crystal	symmetry	theory	bare intraband plasma frequency ħω_p [eV]	minimum unscreened plasma energy over polarizations [eV]	position of the lowest plasmon resonance [eV]	localised surface plasmon Q factor (−ε1/ε2) for 633 nm light	solar absorptance of an opaque sample [%]	luminous transmittance T_lum for a 10 nm thin film [%]
tetragonal U2Co2In	#127	DFT (r2SCAN)	3.09	2.99	14.43	0.03	40	18